gas-phase reaction Si(tBu)4 → Si(tBu)3 + tBu
functional: ωB97M-V//PBE0-D3(BJ)
bond dissociation enthalpy at 298 K: 302.2 kJ/mol
Gibbs energy of reaction at 298 K and 1 bar: 226 kJ/mol
Gibbs energy of reaction at 500 K and 1 bar: 176 kJ/mol
Gibbs energy of reaction at 700 K and 1 bar: 128 kJ/mol

amorphous GaF3, reaction Ga* + 3 F* + 2 HCl(g) → Ga vacancy + GaFCl2(g) + 2 HF(g) at a top Ga atom (originally bonded to 5 F), 1.39 nm² cell
functional: ωB97M-V//r2SCAN+rVV10
remark: r2SCAN+rVV10 missed its lab check on which materials etch; one site of one small amorphous model
overall reaction energy per atom removed: 2.16 eV

zirconium diarsenide in Pnma, structure optimized with r2SCAN, axes chosen so that c > a > b
functional: PBEsol + Boltzmann transport with a constant mean free path
remark: the same calculation in r2SCAN missed its lab check; the mean Hall coefficient's sign depends on the scattering that is assumed; so anisotropic that a polycrystal's value can lie far from the mean
ordinary weak-field Hall coefficient at 295 K (negative if electron-like) (field along a): 37.1 ×10⁻¹⁰ m³/C
ordinary weak-field Hall coefficient at 295 K (negative if electron-like) (field along b): -71.5 ×10⁻¹⁰ m³/C
ordinary weak-field Hall coefficient at 295 K (negative if electron-like) (field along c): -10.6 ×10⁻¹⁰ m³/C
ordinary weak-field Hall coefficient at 295 K (negative if electron-like) (averaged over directions): -15.0 ×10⁻¹⁰ m³/C

amorphous In-Ga-O with In:Ga = 1:5, O atom (bonded to 2 In and 1 Ga at 1.84 to 2.11 Å), melt-quench model no. 1, without defects
functional: DFT (r2SCAN)
remark: such values missed their lab check; a learned potential made the glass
quadrupole coupling C_Q of ¹⁷O: 5.76 MHz
field-gradient asymmetry η: 0.55